Computed values

| formula | space group | system | theory | result | observed |
|---|---|---|---|---|---|
| Ag$_2$CdSnTe$_3$S | Cm | - | r²SCAN | electron-phonon coupling λ with 0.05 holes per atom in r2SCAN 0.203; logarithmic mean energy of the phonons that couple with 0.05 holes per atom in r2SCAN 6.1 meV; superconducting temperature by anisotropic theory with 0.05 holes per atom in r2SCAN 0.0 K; superconducting temperature with 0.05 holes per atom in r2SCAN 0.0 K | - |
| Ga$_2$AlTe$_3$ | C2/m | - | r²SCAN | bulk modulus 15 GPa | - |
| Bi2NiO6 | P42/mnm | - | Boltzmann equation in r2SCAN+U | share of the lattice thermal conductivity that is tunnelling between modes at 300 K by the Boltzmann equation in r2SCAN+U 2.53 %; mean width of the phonons, as a share of their frequency, at 300 K by the Boltzmann equation in r2SCAN+U 1.35 % | - |
| Ba$_2$BiNbO$_6$ | C2/m | (011)-oriented surface | r2SCAN+rVV10 | surface energy 0.78 J/m² | - |
| TmIr$_3$Ge$_7$ | R$\bar{3}$c | wavelength: 920, thickness: 10 | r²SCAN | share of sunlight that a flat surface absorbs 49 %; transmittance of daylight through a film 10 nm thick 19 %; width of the hyperbolic range of photon energy 0.00 eV; contrast of the reflectance between polarisations at 920 nm 1 points; mean absorption of a small sphere in water from 400 to 700 nm 7.3 μm² per μm³; mean absorption of a small sphere in water from 700 to 1350 nm 2.34 μm² per μm³ | - |
| Al$_2$Si$_2$O$_7$ | C2/c | - | r2SCAN+rVV10 | volume 10.4 Å³ per atom | - |
| Fe$_5$Ni$_4$ | I4/mmm | - | GGA-PBEsol | mean spin polarisation of a current that phonons alone scatter 98 %; largest spin polarisation along any direction of a current that phonons alone scatter 98 %; size of the mean spin polarisation of a current that phonons alone scatter 98 %; phonon-limited resistivity at 300 K along the best direction 2.96 μΩ cm | - |
| Ca2ZnGa3 | P-6m2 | - | r²SCAN | energy of formation -0.51 eV per atom | - |
| Li$_4$HgBi$_3$ | P4/mmm | - | r2SCAN+rVV10, with independent particles | film's extinction coefficient k at 193 nm 2.16; film's refractive index n at 193 nm 1.01 | - |
| Sc2MoO6 | P42/mnm | - | HSE06, on the structure from r2SCANh | electronic permittivity in HSE06 5.05 | - |
| ScSe | P6$_3$/mmc | (10$\bar{1}$2)-oriented surface | r²SCAN | work function 2.93 eV | - |
| CaRu$_2$As$_2$ | I4/mmm | - | r2SCAN+rVV10 | net moment 0.00 μB per atom | - |
| NiAsO$_3$ | P2$_1$/c | - | r2SCAN+U | energy of formation -1.29 eV per atom | - |
| TiAl3 | I4/mmm | - | r²SCAN | density 3.43 g/cm³; energy above competing phases -68 meV/atom; cohesive energy 4.30 eV/atom; states at Fermi level 0.31 per eV per atom | TiAl3 (tetragonal, I4/mmm): density 3.37 g/cm³ |
| V$_6$MnSi | Pm$\bar{3}$ | - | r²SCAN | energy of formation -0.29 eV per atom | - |
| Cs3FeO3 | P21/c | - | r²SCAN | shear modulus 11 GPa; Young's modulus 30 GPa | - |